optB88-vdW gives a 2D slab of Tl2PbGeTe2 (two layers, turned 180°, Te over Pb) a calculated band gap of 0.0 eV.
DFT-HSE06 predicts that a 2D slab of SnS2 (two layers, turned 180°, S over a deeper S) has an ionization energy of 7.3 eV.
BLYP predicts that CoMnLa2SiGe (space group Pmm2) (1 + 1 superlattice) (remark: doubtful: it includes the strain energy of another functional's geometry) has an energy of formation of -0.4 eV/atom.
DFT-r2SCAN gives SiS2-type BeCl2 a calculated band gap of 7.2 eV.
DFT-PBEsol predicts that B1 GdN has a lattice constant a of 4.925 Å, a density of 9.525 g/cm³, a mean distance to the nearest neighbour of 2.462 Å and a mean distance from N to its 6 nearest neighbours of 2.462 Å. When it is measured, a = 4.99 Å (NaCl type) and the density is 9.1 g/cm³ (cubic, 298 K).
DFT-PBEsol gives Pd2NiPtGe4 (space group Pm) (2 + 2 superlattice) a volume of 15 Å³/atom.
PET-OMat-S (machine-learned potential) predicts that SnCsCl2Br perovskite (space group P4/mmm) has an energy of formation of -1.5 eV/atom.
DFT-r2SCAN predicts that PdAuSn4Bi4 (space group P2221) (2 + 2 superlattice) has a density of states within about 0.4 eV of the Fermi level of 0.443 states/eV per atom.
RPBE gives SnSiGe (space group Pmma) (1 + 1 superlattice) a density of states within about 0.4 eV of the Fermi level of 0.136 states/eV per atom.
DFT-PBEsol gives Zr2SO (space group P-6m2) a volume of 15 Å³/atom.
DFT-PBE gives AgCuTa2S4 (space group P3m1) (1 + 1 superlattice) a density of states within about 0.4 eV of the Fermi level of 0.131 states/eV per atom.
DFT-r2SCAN gives Sr2SeSO6 (space group P-1) (2 + 2 superlattice) a volume of 15 Å³/atom.
DFT-PBEsol predicts that HfSiO4 (space group Cmmm) has a hole mass (harmonic mean over directions) of 1.615 m_e.
PET-OMat-S+D3(BJ) (machine-learned potential) gives Sn2MgI3Br3 (space group P-31m) (2 + 2 superlattice) a shear modulus (Hill average) of 10.71 GPa, a Young's modulus (Hill average) of 28.67 GPa, an elastic constant C11 of 41.48 GPa, an elastic constant C12 of 22.15 GPa, an elastic constant C13 of 24.79 GPa and an elastic constant C33 of 39.52 GPa.
PET-OMat-S (machine-learned potential) gives PdTiHfZrSi4 (space group Pm) (1 + 1 superlattice) a shear modulus (Hill average) of 47.39 GPa, a Young's modulus (Hill average) of 127.2 GPa and a highest zone-centre vibration of the computed cell of 404.8 cm⁻¹.
r²SCAN+D3(BJ) predicts that a 2D slab of ordered AlSe0.5S0.5 has a calculated smallest direct gap of 3.044 eV.
DFT-r2SCAN predicts that MoZr2HfC4 (space group Cm) has an energy of formation of -0.4 eV/atom.
MACE-MPA-0 (machine-learned potential) predicts that ordered Al0.5Ga0.5B2N3 (space group Pm) (2 + 2 superlattice) has a volume of 8 Å³/atom.
GLLB-SC gives ordered Mg0.5Zn0.5S0.75Se0.25 (space group Cm) (4 + 4 superlattice) a mean electron mass of 0.25 m_e.
HSE06@PBE predicts that a 2D slab of PtTe2 has an ionization energy of 4.9 eV.
PET-OMAD-S (machine-learned potential) predicts that GaSb has a volume of 29 Å³/atom.
DFT (LDA) gives Sb2FeGaO6 (space group R3) (remark: not the ground state) a largest spin moment on one atom of 4.066 μB.
DFT-PBEsol predicts that Ga4P2AsSb (space group Cm) has a volume of 23 Å³/atom.
DFT-PBEsol gives VTi2ZrGe4 (space group Pmmm) a volume of 16 Å³/atom.
SCAN gives SnTaSrBaO6 (space group P4/mmm) (2 + 2 superlattice) a density of states within about 0.4 eV of the Fermi level of 0.178 states/eV per atom.
DFT-PBEsol predicts that ordered Hf0.25Zr0.25Ti0.5N (space group Cm) (1 + 1 superlattice) has a calculated band gap of 0.0 eV.
DFT-PBEsol predicts that GaAlInN2Sb (space group Cm) (1 + 1 superlattice) has a volume of 17 Å³/atom.
PBE+D3(BJ) predicts that a 2D slab of TiSe2 (two layers, turned 180°, Se over Se) has a density of states within about 0.2 eV of the Fermi level of 0.278 states/eV per atom and a binding energy of the two layers of 0.356 J/m².
DFT (LDA) gives a sheet of Bi2Te3 (two layers, turned 180°, Te over a deeper Te) (remark: doubtful) an ionization energy of 5.1 eV.
SevenNet-0 (machine-learned potential) predicts that MgZnCd2O4 (space group Pmma) (2 + 2 superlattice) has a volume of 12 Å³/atom.
vdW-DF-cx predicts that Zr4CN3 (space group C2/m) has an energy of formation of -1.9 eV/atom.
r²SCAN+D3(BJ) predicts that a 2D slab of BiSbSe2Te (two layers, parallel, Se over Te) has a calculated band gap of 0.8 eV.